First-principles data

compound  theory  remark  shortest adatom–W bond length at the saddle point of the hop with the lowest activation energy [Å]  height above the topmost atom of the clean surface at the saddle point of the lowest-barrier hop [Å]  q_Bader(TS), lowest-barrier hop [e]  magnitude of the adatom's Hirshfeld spin moment at the transition state of the lowest-barrier hop [Bohr magnetons]
Ru monomer on W(110) with a quarter of the first-layer atoms replaced by Pt  r2SCAN+rVV10  the added element's arrangement is assumed  2.26  1.86  -0.23  1.14